First-principles data

rhombohedral ordered Sn₀.₅Ge₀.₅ in R3m, #160, +1.5% biaxial strain in the (0001) plane, other dimensions held; PBEsol; density of states within about 0.2 eV of the Fermi level 0.130 states/eV per atom; energy relative to the unstrained cell 4.250 meV/atom; mean in-plane stress, positive in tension 1.647 GPa
orthorhombic intermetallic Mn₂FePtNi₄ in Pmm2, #25; PBE; density of states within about 0.2 eV of the Fermi level 1.034 states/eV per atom; spin polarisation near the Fermi level 14.51 %; largest spin moment on one atom 3.476 μB